First-principles data

- monoclinic HfO2, Au-on-Hf substitution, charge -1, atom: Au with 4 O at 1.96 to 2.03 Å, part of the defect: r2SCAN meta-GGA Au Bader charge q (ground state) 1.18 e